Q: What does r²SCAN+U give for cesium manganese vanadium oxide (Cs4Mn3V4O15) (C2/m, no. 12)?
A: The total magnetic moment per atom is 0.00 μ_B/atom.

Task: estimate the r2SCAN meta-GGA result for half-Heusler ScAuSn (F-43m).
Answer: total magnetic moment per atom 0.00 μ_B/atom